Simulation summary

1. N on Si's site with added H near the interface of pseudomorphic Si0.75Ge0.25 on Si(001), 0.3 Å into the Si from interface 1: HSE06 (remark: one site in one model; shallow levels aren't counted) stable charge across the gap of Si0.75Ge0.25 0.00 e
2. Ge on Si's site near the interface of SiO2 on Si0.75Ge0.25(001) strained to Si, d = 1.8 Å from interface 2 into a-SiO<sub>2</sub>, local coordination 4 × O: HISS (remark: one site in one model; shallow levels aren't counted) stable charge across the gap of Si0.75Ge0.25 0.00 e